Crystal  Symmetry  Functional  Formation energy from the elements [eV per atom]
CsCrVCl<sub>6</sub>  No. 149  r²SCAN  -1.79
Ag4TeO4S  P213  r²SCAN  -0.76